We ran PBEsol on Cs2NiBrCl5 in I4mm (remark: doubtful) and found that its hole effective mass m_h* harmonically averaged over directions is 1.486 m0.
When LT-GePtTi is calculated with r²SCAN, the hole effective mass m_h* harmonically averaged over directions is 0.609 m0.
When CdO2S12Si4Sr4Zn in P-4 (uniaxially strained by +1% along [100]) is calculated with r²SCAN+D3(BJ)-ATM, the hole effective mass m_h* harmonically averaged over directions is 1.283 m0, the energy relative to the unstrained structure is 0.473 meV/atom and the stress along the uniaxial loading direction (positive for tension) is 0.671 GPa.
We ran rMS-RPBEl on Be2Hg3S5 in R3m and found that its hole effective mass m_h* harmonically averaged over directions is 0.258 m0.
We ran PBEsol on Al4As3In2P3 in P3m1 ((0001) biaxial strain, ε = +0.75%) and found that its hole effective mass m_h* harmonically averaged over directions is 0.241 m0, its energy relative to the unstrained structure is 1.217 meV/atom and its half-trace of the in-plane stress tensor (compression negative) is 1.126 GPa.
When BiLaO6Sn2 in R-3 (uniaxially strained by +1.5% along [11-20]) is calculated with optB88-vdW, the hole effective mass m_h* harmonically averaged over directions is 1.361 m0.
We ran v2-sregTM on F3H6O3V in R3m (at a pressure of 3 GPa) (remark: doubtful) and found that its hole effective mass m_h* harmonically averaged over directions is 5.623 m0.
When AgAuZnSiSe4 in I-4 is calculated with HLE16, the hole effective mass m_h* harmonically averaged over directions is 1.012 m0.
We ran r²SCAN-L on CdTe2Zn in P-4m2 (under uniaxial strain of +3% in the [110] direction, other dimensions fixed) and found that its hole effective mass m_h* harmonically averaged over directions is 0.223 m0.
We ran r²SCAN+D3(BJ) on C12H6Se6 in C2/c (remark: doubtful) and found that its hole effective mass m_h* harmonically averaged over directions is 3.693 m0.
When BiLi9Sb2 in Immm is calculated with PBEsol, the hole effective mass m_h* harmonically averaged over directions is 0.252 m0.
We ran GLLB-SC on 2H-SnS2 in P-3m1 and found that its hole effective mass m_h* harmonically averaged over directions is 0.626 m0.
We ran LDA on GeH3BrClF in Pnma and found that its hole effective mass m_h* harmonically averaged over directions is 2.882 m0.
When C5RuSe5 in C2/c (at a pressure of 4 GPa) is calculated with r²SCAN+rVV10, the hole effective mass m_h* harmonically averaged over directions is 0.934 m0.
When AgAlInLiS4 in I-4 (+2.25% shear deformation between [001] and [100]) is calculated with SG4 (remark: doubtful), the hole effective mass m_h* harmonically averaged over directions is 1.537 m0.
We ran TASK on Li2PbF6 (lithium hexafluoroplumbate) in R3 (remark: doubtful) and found that its hole effective mass m_h* harmonically averaged over directions is 6.350 m0.